Mo in Im-3m, cleavage through a sheet of Al on Mo sites in the (100) plane, 2.52 Al per nm² or 1 per 4 primitive cells of the plane, neutral cell, cut between atomic planes 1.58 Å apart / r2SCAN+rVV10 on r2SCAN geometries (remark: not checked against measurements; r2SCAN probably overstates the clean faces' magnetism) / rigid ΔW_sep per Al atom (doped minus pure crystal): -1.61 eV / σ_max of the rigid traction–separation curve (estimated at the r²SCAN peak position): 42.3 GPa / relative shift of the maximum traction from the pure-crystal value, estimated at the opening of maximum traction in r2SCAN: -5.2 %